Tl diffusion via the O-Hf-O path (Hf on the Si⁴⁺ site) at a rough SiO₂/Si(001) interface (around 20, ∠Si-O-Si = 142° and 172°) was studied in PET-MAD (a learned potential), where its E_f (relative to the atom in c-Si) equals -2.18 eV and its migration energy barrier equals 4.84 eV.